First-principles data

At the r2SCAN level, hexagonal YIrAs in P-62m shows an electrons per atom (filled shells, As 4p) of 3.6 and a band centre from the Fermi level (filled shells, As 4p) of -4.58 eV.

At the r2SCAN level, monoclinic Ba2ScTcO6 in C2/m shows an electrons per atom (filled shells, O 2p) of 5.0 and a band centre from the Fermi level (filled shells, O 2p) of -3.48 eV.

At the r2SCAN+rVV10 level, monoclinic Ba2CeThS6 in P2_1/c shows an electrons per atom (filled shells, Th 5f) of 0.7, a band centre from the valence band top (filled shells, Th 5f) of -0.83 eV, an electrons per atom (filled shells, S 3p) of 4.8 and a band centre from the valence band top (filled shells, S 3p) of -1.22 eV.

At the r2SCAN level, trigonal Cs3BaPb2F9 in P-3m1 shows an electrons per atom (filled shells, Pb 6p) of 0.7, a band centre from the valence band top (filled shells, Pb 6p) of -4.03 eV, an electrons per atom (filled shells, F 2p) of 5.7 and a band centre from the valence band top (filled shells, F 2p) of -3.25 eV.

At the r2SCAN level, tetragonal AmOBr in P4/nmm shows an electrons per atom (filled shells, Am 6d) of 1.2, a band centre from the Fermi level (filled shells, Am 6d) of -4.13 eV, an electrons per atom (filled shells, Am 5f) of 6.2, a band centre from the Fermi level (filled shells, Am 5f) of -0.86 eV, an electrons per atom (filled shells, O 2p) of 4.7 and a band centre from the Fermi level (filled shells, O 2p) of -3.90 eV.

According to r2SCAN+U, monoclinic Na2RaFeV2O8 in C2/m has an electrons per atom (filled shells, Fe 3d) of 6.1, a band centre from the valence band top (filled shells, Fe 3d) of -3.77 eV, an electrons per atom (filled shells, V 3d) of 3.0, a band centre from the valence band top (filled shells, V 3d) of -5.09 eV, an electrons per atom (filled shells, O 2p) of 5.0 and a band centre from the valence band top (filled shells, O 2p) of -4.13 eV.

At the r2SCAN+rVV10 level, triclinic PtTeBr2 in P-1 shows an electrons per atom (filled shells, Br 4p) of 5.3 and a band centre from the valence band top (filled shells, Br 4p) of -2.54 eV.

At the r2SCAN level, BaSrCeBiO6 in P-1 shows an electrons per atom (filled shells, Ba 5p) of 5.9, a band centre from the valence band top (filled shells, Ba 5p) of -11.96 eV, an electrons per atom (filled shells, Ce 5d) of 1.5, a band centre from the valence band top (filled shells, Ce 5d) of -3.69 eV, an electrons per atom (filled shells, Ce 4f) of 1.0 and a band centre from the valence band top (filled shells, Ce 4f) of -2.23 eV.